Simulation summary

* Sc2OS (P6_3/mmc): GGA-PBE shear modulus 88 GPa, Young's modulus 216 GPa
* TaOF3 (I4/m): r2SCAN+rVV10 density 6.40 g/cm³, energy above competing phases 121 meV/atom, cohesive energy 6.09 eV/atom
* CsFe3O4 (P-42c): r2SCAN+U net moment 0.38 μB per atom
* KSrCl3 (R3c): DD-RSH-CAM with spin-orbit coupling calculated band gap 9.15 eV